First-principles data

Al2InGa3AsN5 [P3]; PBE; directionally averaged hole effective mass (harmonic mean): 0.696 m_0
(010) orthorhombic NbW₄ surface [Fmmm], 9.0 Å thin film; PBEsol; DOS within ~0.2 eV of EF: 0.701 states/eV per atom
Li8Cd4SnPd3 [Pm-3m]; PBEsol; volume: 15.5 A^3/atom
Sb₂Te₃, bromine-on-tellurium substitution (BrTe) (6-fold site) in a sheet, 8.33% Br-doped; PBE; E_vac − EF: 4.12 eV
(001) B1 HfN surface, 11.3 Å thin film; revPBE (remark: doubtful: it includes the strain energy of another functional's geometry); E_surf: 1.31 J m-2
rhombohedral InBGaAl₂P₅ [R3m]; HSE06; calculated Eg: 0.91 eV
(010) orthorhombic PtNiGeSi surface [Pmc2₁], 11.8 Å thin film; LDA (remark: doubtful: it includes the strain energy of another functional's geometry); E_surf: 2.24 J m-2
(112̄0) trigonal Gd₂O₂Se surface [P3̄m1], 5.8 Å thin film; PBEsol; largest atomic spin magnetic moment: 6.776 μ_B
MgZnIn4O8 [F-43m]; LDA; GH: 63.08 GPa; VRH Young's modulus: 167.0 GPa; ω_max(Γ) of the simulation cell: 595.7 cm^-1; enthalpy of mixing ΔH_mix from the Fd3̄m end members MgIn₂O₄ and ZnIn₂O₄: -0.984 meV per atom; Poisson's ratio from the Hill-averaged bulk and shear moduli: 0.324; aggregate compressional wave velocity VP: 6.103 km s⁻¹
rhombohedral InTe [R3m], freestanding sheet, N = 2 layers; PBE0@PBE; ionization energy: 5.61 eV
Ta₂AsP, thin (010)-oriented layer, film thickness ca. 8 Å, Miller indices {100} in the underlying tetragonal lattice, Sb substitution at the outermost As positions; LDA; DOS within ~0.2 eV of EF: 0.599 states/eV per atom
Zn3In2O6 [R3m], Al substituting for Zn (site 3 of 3), 16.7% Al; PBEsol; length of lattice vector a: 3.350 Å; lattice parameter c: 42.32 Å; doped-site bond distance d_avg, averaged over the 4 nearest neighbours: 1.906 Å; change in average atomic volume: -1.482 %